compound	symmetry	functional	result
trigonal Sc$_{3}$I$_{7}$Br	P3m1, #156	r2SCAN+rVV10	average volume of scandium atoms by Bader partitioning 11.8 Å³; average volume of iodine atoms by Bader partitioning 45.3 Å³; average volume of bromine atoms by Bader partitioning 36.0 Å³
orthorhombic WNiPt	Imm2, #44	r²SCAN	avg. Im ε$_{inter}$ for λ from 800 to 2500 nm 34